Within DFT (PBE), CaYAs (Pnma) (spin polarisation off) is found to have a mean atomic volume of 27.3 Å3/atom.